Simulation summary

compound  space group  system  method  remark  result  observed
Mg2ScBiO6  R3  Y substituting for Sc, 1 in 7  DFT (LDA)  -  theoretical maximum bandgap in the neighbourhood of the Fermi energy 2.039 eV; theoretical HOMO-LUMO energy gap ΔEHL 2.039 eV  -
ZrAl2Si  I4/mmm  -  PET-OMat-S (machine-learned potential)  -  Voigt–Reuss–Hill shear modulus 69.48 GPa; E_VRH 173.1 GPa; elastic stiffness coefficient c11 214.3 GPa; elastic stiffness coefficient c12 104.6 GPa; elastic stiffness coefficient c13 44.94 GPa; elastic stiffness coefficient c33 208.8 GPa  -
Pt5Cu6Zn(001)  Immm  slab thickness = 11.4 Å  r2SCAN+D3(BJ)+SOC  -  WF 5.15 eV  -
L12 Pt3In  -  W_In center, 1/8 substitution  optB88-vdW  doubtful: it includes the strain energy of another functional's geometry  energy of substitution -0.55 eV  -
MgCuP(001)  P4/nmm  slab thickness = 12.2 Å  hybrid DFT (HSE06)  -  E_vac − E_VBM 3.32 eV  -
NaNiF3  Cmcm  -  mBJ  not the ground state  largest local magnetic moment (spin contribution) 1.868 μB  NaNiF3 (orthorhombic, Pnma): ordered moment = 2 μB (for Ni, 4.2 K)
Ba4B2N4O  Cmce  Ga_B center, 1/8 substitution  hybrid DFT (HSE06)  -  unit-cell edge length a 16.00 Å; cell parameter along the b axis 7.316 Å; c lattice constant 7.350 Å; mean distance between the dopant and its 2 nearest neighbours 1.728 Å; relative change in volume per atom 2.371 %  -
CsMgI3(10-10)  P6_3/mmc  slab thickness = 7.0 Å  DFT-PBEsol  -  electron affinity (EA) 1.77 eV  -